compound	symmetry	system	functional	remark	result
perovskite SrZrO3 with 1 Zn for Sr in 8 formula units	-	stress-free, space group Pm	r²SCAN+rVV10	not checked against measurements	effective coordination number (ECN) of zinc 3.8; max. Zn displacement from ideal site 0.83 Å; average Zr bond length 2.098 Å; shortest Zr bond length 2.038 Å; effective coordination number (ECN) of zirconium 5.9; max. Zr displacement from ideal site 0.12 Å
single In adatom on free-standing pristine monolayer 1H-MoS₂ under 2% biaxial tensile strain	-	-	r²SCAN+rVV10	not checked against measurements	permeation barrier across the sheet, referenced to the landing site 5.58 eV
wurtzite ZnO with Ca on 25% of the cation sites	-	(0001) film at +2% biaxial strain, one quasi-random Zn36Ca12O48 cell, lowest unconstrained path found for polarization reversal in 48 formula units	HSE06 on r²SCAN+rVV10 geometries	-	calculated bandgap energy (at the transition state) 3.2 eV
tetragonal SrTiO3	I4/mcm	Mn on Ti's site, charge -1, spin 2, about C1 symmetry, nucleus: Mn with 6 O at 1.92 to 2.10 Å, part of the defect and with the most spin	DD-PBE0 on HSE06 geometries	some of the distortion may be the host's own	site spin magnetisation (Voronoi-cell integration) 3.646 electrons
amorphous In-Ga mixed oxide with a molar In-to-Ga ratio of 1:2	-	O atom (neighbours Ga at 1.84 Å (which has 4 O), Ga at 1.91 Å (5 O), Ga at 1.93 Å (3 O); 2.57 Å from the defect) at an O vacancy with one H 2.4 Å away (charge 0; as H on metal; the missing O was bonded to 2 In and 1 Ga; the metals nearest to the vacant site are Ga at 1.7 Å, In at 2.0 Å, In at 2.6 Å, In at 3.1 Å and Ga at 3.5 Å)	HSE06 on r²SCAN geometries	a learned potential made the glass; this form is never the stable one in HSE06	atomic s spin population ρ_s in the PAW sphere 0.007 electrons; p-projected spin density integrated over the atomic PAW sphere 0.045 electrons
amorphous mixed oxide of indium, gallium and zinc in the atomic proportions 2:1:3	-	In atom (neighbours O at 2.11, 2.13, 2.17, 2.17, 2.21 and 2.24 Å; nearest metal Ga at 2.92 Å), quenched sample no. 3, free of defects	HSE06 ΔSCF on r²SCAN geometries	not checked against measurements; a learned potential made the glass	In 3d core-level shift (CLS) from the mean In binding energy in the pristine film -0.09 eV
amorphous Ga-Zn mixed oxide with a molar Ga-to-Zn ratio of 1:2	-	O atom (bonded to 2 Ga and 2 Zn; 3.79 Å from the defect) at an O vacancy (charge 0; the missing O was bonded to 4 Zn; nearest metals Zn at 1.7 Å, Zn at 1.8 Å, Zn at 2.0 Å, Zn at 3.1 Å and Zn at 3.3 Å)	LAK on r²SCAN geometries	such values missed their lab check; a learned potential made the glass	NQCC C_Q for ¹⁷O -3.16 MHz
surface-hydroxylated (0001) α-Al₂O₃ (areal density of bridging OH = 15.3 nm⁻²)	-	C atom (in C2CoO2; bonded to O and Co; one of 2 alike) of the adsorbed product of the step O-H* + CoCp(CO)2 → O-Co(CO)2* + CpH, at a coverage of 0.73/nm²	PBEsol ΔSCF on r²SCAN+rVV10 geometries	its lab check passed, but had no case like this; the product may have lower forms; less sure, as electrons probably drifted into a level that the hole pulls down	C 1s BE (vs. E_vac of the adsorbate-free surface, one-point calibration to experiment) 291.29 eV
ordered Mg₀.₅Zn₀.₅Se	P4̄m2, No. 115	In substituting for Zn, ordered phase of the alloy	r²SCAN+rVV10	-	d_NN(In–Se) at q = +1 2.57 Å; Δr(In) from the lattice site, q = +1 0.01 Å
bare a-HfO₂	-	C atom (in C3H9Si; bonded to 3 H and Si; C-Si 1.85 Å; one of 2 alike) of reacted SiMe3Cl (split into C3H9Si (on O) and Cl (on Hf)), at a coverage of 0.84/nm²	HSE06 ΔSCF on r²SCAN+rVV10 geometries	not checked against measurements; one small patch, and a learned potential made the glass; other products may be lower	C 1s core-electron binding energy shift (ΔCEBE) from the C site with 3 H and one Si as bonded neighbours in an isolated SiMe3Cl molecule -1.14 eV
Ge-I	-	Si-N pair (Si_Ge–N_Ge), most favourable atomic arrangement for each defect charge	DD-r²SCAN	one charge would lose its carrier to a band	(0/+1) charge transition level above the VBM -0.07 eV; ∂(ε(+1/0) − E_VBM)/∂P 36 meV/GPa; shift per unit pressure of the (+1/0) trap depth measured from the conduction band edge, E_C − E_T 12 meV/GPa
RuAl	Pm-3m	Zr migration by the vacancy mechanism, on Al's site, paired with a vacancy of Al, rich limits set by the pure elements or spontaneous vacancies, ignoring other compounds	PBEsol on r²SCAN geometries	the same calculation in r2SCAN missed its lab check; a structure wasn't relaxed in its final electronic state; an upper bound; the vacancy wasn't relaxed in its final electronic state; diffusion in real samples may be far faster	diffusion activation energy at the equilibrium vacancy concentration under Ru-rich conditions 5.71 eV; diffusion activation energy at the equilibrium vacancy concentration under Al-rich conditions 6.97 eV